Calculated properties

| formula | symmetry | system | method | result |
|---|---|---|---|---|
| TlHoSe2 | R-3m | at 600 K | r²SCAN+rVV10 | phononic part of the thermal conductivity for heat flow along the crystallographic a axis 0.82 W/m-K; lattice thermal conductivity along [010] 0.82 W/m-K; c-axis lattice thermal conductivity 0.61 W/m-K |
| GeSbP | Pm | at 300 K | r²SCAN+rVV10 | phononic part of the thermal conductivity for heat flow along the crystallographic a axis 7.1 W/m-K; lattice thermal conductivity along [010] 19 W/m-K; c-axis lattice thermal conductivity 6.0 W/m-K |
| Ba₂CuSi₂O₇ | P-42₁m | absolute temperature 300 K | r2SCAN | lattice thermal conductivity κ_L 1.8 W/m-K; isotopically pure κ_ph 1.8 W/m-K; polycrystalline lattice thermal conductivity (100 nm grain size) 1.4 W/m-K; phononic thermal diffusivity 0.92 mm²/s; volumetric specific heat at constant volume 1.98 MJ/(m³ K); heat-capacity-weighted relative anharmonic linewidth (% of phonon frequency) 4.0 |
| BiCoTeO₆ | P-31c | absolute temperature 600 K | r²SCAN+U | lattice thermal conductivity κ_L 4.1 W/m-K; isotopically pure κ_ph 4.1 W/m-K; polycrystalline lattice thermal conductivity (100 nm grain size) 3.4 W/m-K; phononic thermal diffusivity 1.3 mm²/s; volumetric specific heat at constant volume 3.06 MJ/(m³ K); heat-capacity-weighted relative anharmonic linewidth (% of phonon frequency) 2.0 |
| briartite (Cu₂FeGeS₄) | - | absolute temperature 300 K | r2SCAN | lattice thermal conductivity κ_L 9.3 W/m-K; isotopically pure κ_ph 9.4 W/m-K; polycrystalline lattice thermal conductivity (100 nm grain size) 3.9 W/m-K; phononic thermal diffusivity 4.6 mm²/s; volumetric specific heat at constant volume 2.03 MJ/(m³ K); heat-capacity-weighted relative anharmonic linewidth (% of phonon frequency) 2.3 |
| 2H-YCuO₂ | P6₃/mmc | absolute temperature 600 K | r2SCAN | phononic part of the thermal conductivity for heat flow along the crystallographic a axis 8.4 W/m-K; lattice thermal conductivity along [010] 8.4 W/m-K; c-axis lattice thermal conductivity 11 W/m-K |
| BaCr(AsO₄)₂ | C2/m | absolute temperature 600 K | r²SCAN+U | phononic part of the thermal conductivity for heat flow along the crystallographic a axis 1.5 W/m-K; lattice thermal conductivity along [010] 2.1 W/m-K; c-axis lattice thermal conductivity 1.0 W/m-K |
| Mg₂FeRuO₆ | R3 | absolute temperature 600 K | r²SCAN+U | phononic part of the thermal conductivity for heat flow along the crystallographic a axis 5.2 W/m-K; lattice thermal conductivity along [010] 5.2 W/m-K; c-axis lattice thermal conductivity 5.2 W/m-K |